formula; symmetry; functional; me* [m0]
KLuZnSe₃; Cmcm; r2SCAN meta-GGA; 0.44
Ag₂Cd₅In₄Se₁₂; P2₁; r2SCAN+rVV10; 0.14